Simulation summary

Compound  Theory  Remark  Result
silver subfluoride (101̄0)/lithium orthoniobate (100) interface  r2SCAN+rVV10  -  shortest distance across 1.88 Å; interface dipole 0.50 eV
single-layer hafnium diselenide/ruthenium(112̄0)  r2SCAN+rVV10 with HSE06 band edges  this method failed a lab check: a barrier's change between two contacts, against spectra  electron barrier 0.413 eV; hole barrier 0.723 eV